Calculated properties

C28H22O2S4 (space group P21/c, #14), at 1.5 GPa
functional: HLE17
mean electron effective mass: 2.70 m_e

Zr3RuSi3 (space group C2/m, #12)
functional: DFT-PBEsol
volume: 16.8 Å³/atom

Be2NiPdO6 (space group R3, #146)
functional: PET-OMat-S (machine-learned potential)
remark: without LO-TO splitting
highest zone-center phonon frequency: 795 cm-1

PtCoNi14 (space group Amm2, #38)
functional: MACE-MPA-0 (machine-learned potential)
volume: 11.3 Å³/atom

langasite-type Sr3Fe3Si2SbO14, parallel spins
functional: DFT-PBEsol
net magnetic moment: 0.65 μB/atom

Sr2Rh2GeSi (space group P4mm), -3% biaxial strain in the (001) plane
functional: DFT-PBEsol
density of states within about 0.2 eV of the Fermi level: 0.509 states/eV per atom
mean in-plane stress, positive in tension: -4.261 GPa

CdPbBiSb (space group I212121)
functional: PET-OMat-S (machine-learned potential)
bulk modulus: 30 GPa

Ba2AuN (space group R-3m, #166)
functional: DFT-PBEsol
volume: 26.8 Å³/atom

β-lead dioxide (space group P42/mnm, #136), +1.5% shear, axes [001] and [110]
functional: WC
calculated band gap: 0.00 eV
lab value: unstrained PbO2 (β, P42/mnm): optical gap 1.7 eV

Pb2MgSn2Te5 (space group R-3m, #166)
functional: PET-OMat-S (machine-learned potential)
lowest optical phonon at the zone centre (negative if imaginary): 27.47 cm⁻¹

inverse Heusler Ti2FeGa (space group F-43m, #216)
functional: PET-OMat-S (machine-learned potential)
volume: 14.2 Å³/atom

Mn2Ag2AsS6 (space group C2/c, #15)
functional: DFT (r2SCAN)
remark: doubtful
volume: 20.0 Å³/atom